At the r²SCAN level, PdSc2O4 (space group Immm, No. 71) shows a volume of 12.5 Å³ per atom.